Computed values

## CsIBr2 (R-3m, No. 166), (10-10)-oriented surface, film thickness 3.7 Å
HSE12 results
remark: doubtful: a label or description may not fit the structure that was computed
ionization potential (IP): 7.43 eV

## LaNi8P2 (C2/m, No. 12), V_Ni[0] defect (next to 9 Ni and 2 P), 33 atoms/cell
HSE12s results
near-Fermi-level density of states (DOS, window half-width ≈ 0.4 eV): 0.427 states/eV per atom